Simulation summary

crystal, symmetry, case, functional, remark, result
wurtzite-stannite Cu2HgSiS4, -, holes, HSE06 + spin-orbit coupling, -, Seebeck coefficient α for a doping density of 1e+18/cm³ at 600 K 674 uV/K; Seebeck coefficient α for a doping density of 1e+19/cm³ at 600 K 476 uV/K; Seebeck coefficient α for a doping density of 1e+20/cm³ at 600 K 286 uV/K; Seebeck coefficient α for a doping density of 1e+21/cm³ at 600 K 128 uV/K
AgMg2InSe4, "Cm, #8", CB electrons, r2SCAN + spin-orbit coupling, "The undoped crystal's own electrons and holes change the coefficient by 10 μV/K or more up to 10¹⁸ per cm³ at 900 K, and the second set's often at heavier doping and lower temperature too. Those values hang on the gap, and on giving electrons and holes the same relaxation time. r2SCAN usually makes a gap too narrow. HSE06 gives these bands a gap of 1.15 eV", Seebeck coefficient α for a doping density of 1e+18/cm³ at 600 K -349 uV/K; Seebeck coefficient α for a doping density of 1e+19/cm³ at 600 K -171 uV/K; Seebeck coefficient α for a doping density of 1e+20/cm³ at 600 K -58 uV/K
rubidium permanganate, "Pnma, #62", holes, HSE06 + spin-orbit coupling, "The holes are so heavy that they may hop rather than move in bands, which the calculation assumes", Seebeck coefficient α for a doping density of 1e+18/cm³ at 600 K 831 uV/K; Seebeck coefficient α for a doping density of 1e+19/cm³ at 600 K 632 uV/K; Seebeck coefficient α for a doping density of 1e+20/cm³ at 600 K 434 uV/K; Seebeck coefficient α for a doping density of 1e+21/cm³ at 600 K 239 uV/K
tricalcium silicate, "P6_3mc, #186", holes, HSE06 + spin-orbit coupling, -, Seebeck coefficient α for a doping density of 1e+18/cm³ at 600 K 730 uV/K; Seebeck coefficient α for a doping density of 1e+19/cm³ at 600 K 532 uV/K; Seebeck coefficient α for a doping density of 1e+20/cm³ at 600 K 332 uV/K; Seebeck coefficient α for a doping density of 1e+21/cm³ at 600 K 121 uV/K
Ga2TiO5, "C2/c, #15", CB electrons, HSE06 + spin-orbit coupling, -, Seebeck coefficient α for a doping density of 1e+18/cm³ at 600 K -688 uV/K; Seebeck coefficient α for a doping density of 1e+19/cm³ at 600 K -490 uV/K; Seebeck coefficient α for a doping density of 1e+20/cm³ at 600 K -292 uV/K; Seebeck coefficient α for a doping density of 1e+21/cm³ at 600 K -102 uV/K
BaGeB2Se6, "P1, #1", holes, r2SCAN + spin-orbit coupling, -, Seebeck coefficient α for a doping density of 1e+18/cm³ at 600 K 709 uV/K; Seebeck coefficient α for a doping density of 1e+19/cm³ at 600 K 511 uV/K; Seebeck coefficient α for a doping density of 1e+20/cm³ at 600 K 316 uV/K; Seebeck coefficient α for a doping density of 1e+21/cm³ at 600 K 137 uV/K
high-temperature clinoenstatite (magnesium metasilicate), -, holes, r2SCAN + spin-orbit coupling, -, Seebeck coefficient α for a doping density of 1e+18/cm³ at 600 K 749 uV/K; Seebeck coefficient α for a doping density of 1e+19/cm³ at 600 K 550 uV/K; Seebeck coefficient α for a doping density of 1e+20/cm³ at 600 K 352 uV/K; Seebeck coefficient α for a doping density of 1e+21/cm³ at 600 K 158 uV/K
MgCuAs, "P4/nmm, #129", holes, HSE06 + spin-orbit coupling, -, Seebeck coefficient α for a doping density of 1e+18/cm³ at 600 K 123 uV/K; Seebeck coefficient α for a doping density of 1e+19/cm³ at 600 K 237 uV/K; Seebeck coefficient α for a doping density of 1e+20/cm³ at 600 K 163 uV/K; Seebeck coefficient α for a doping density of 1e+21/cm³ at 600 K 46 uV/K
YScW2N6, "C2/c, #15", CB electrons, r2SCAN + spin-orbit coupling, -, Seebeck coefficient α for a doping density of 1e+18/cm³ at 600 K -671 uV/K; Seebeck coefficient α for a doping density of 1e+19/cm³ at 600 K -473 uV/K; Seebeck coefficient α for a doping density of 1e+20/cm³ at 600 K -277 uV/K; Seebeck coefficient α for a doping density of 1e+21/cm³ at 600 K -105 uV/K
BiIn2GaS6, "P2_1/m, #11", CB electrons, HSE06 + spin-orbit coupling, -, Seebeck coefficient α for a doping density of 1e+18/cm³ at 600 K -589 uV/K; Seebeck coefficient α for a doping density of 1e+19/cm³ at 600 K -392 uV/K; Seebeck coefficient α for a doping density of 1e+20/cm³ at 600 K -201 uV/K; Seebeck coefficient α for a doping density of 1e+21/cm³ at 600 K -74 uV/K
TaPtAl, "F-43m, #216", holes, HSE06 + spin-orbit coupling, -, Seebeck coefficient α for a doping density of 1e+18/cm³ at 600 K 663 uV/K; Seebeck coefficient α for a doping density of 1e+19/cm³ at 600 K 465 uV/K; Seebeck coefficient α for a doping density of 1e+20/cm³ at 600 K 269 uV/K; Seebeck coefficient α for a doping density of 1e+21/cm³ at 600 K 91 uV/K
K2ZnGe2O6, C2221, electrons, HSE06 + spin-orbit coupling, -, Seebeck coefficient α for a doping density of 1e+18/cm³ at 600 K -472 uV/K; Seebeck coefficient α for a doping density of 1e+19/cm³ at 600 K -277 uV/K; Seebeck coefficient α for a doping density of 1e+20/cm³ at 600 K -109 uV/K
strontium aluminate, "C2, #5", CB electrons, r2SCAN + spin-orbit coupling, -, Seebeck coefficient α for a doping density of 1e+18/cm³ at 600 K -478 uV/K; Seebeck coefficient α for a doping density of 1e+19/cm³ at 600 K -283 uV/K; Seebeck coefficient α for a doping density of 1e+20/cm³ at 600 K -113 uV/K
Ba4TeSe3, "Pmmm, #47", CB electrons, r2SCAN + spin-orbit coupling, -, Seebeck coefficient α for a doping density of 1e+18/cm³ at 600 K -587 uV/K; Seebeck coefficient α for a doping density of 1e+19/cm³ at 600 K -389 uV/K; Seebeck coefficient α for a doping density of 1e+20/cm³ at 600 K -200 uV/K; Seebeck coefficient α for a doping density of 1e+21/cm³ at 600 K -62 uV/K
SrPtO3, "Cmcm, #63", CB electrons, r2SCAN + spin-orbit coupling, "The undoped crystal's own electrons and holes change the coefficient by 10 μV/K or more up to 10¹⁸ per cm³ at 900 K, and the second set's often at heavier doping and lower temperature too. Those values hang on the gap, and on giving electrons and holes the same relaxation time. r2SCAN usually makes a gap too narrow. HSE06 gives these bands a gap of 2.86 eV", Seebeck coefficient α for a doping density of 1e+18/cm³ at 600 K -784 uV/K; Seebeck coefficient α for a doping density of 1e+19/cm³ at 600 K -586 uV/K; Seebeck coefficient α for a doping density of 1e+20/cm³ at 600 K -388 uV/K; Seebeck coefficient α for a doping density of 1e+21/cm³ at 600 K -197 uV/K
Cu4HfS4, I-42m, electrons, r2SCAN + spin-orbit coupling, -, Seebeck coefficient α for a doping density of 1e+18/cm³ at 600 K -605 uV/K; Seebeck coefficient α for a doping density of 1e+19/cm³ at 600 K -408 uV/K; Seebeck coefficient α for a doping density of 1e+20/cm³ at 600 K -220 uV/K; Seebeck coefficient α for a doping density of 1e+21/cm³ at 600 K -85 uV/K